Simulation summary

## TiSe2 [Pa-3], at 2 GPa
PET-MAD-S 1.6 (machine-learned potential) results
remark: doubtful: it includes the strain energy of another functional's geometry
enthalpy referenced to the octahedrally coordinated 1T polymorph: 319.8 meV per atom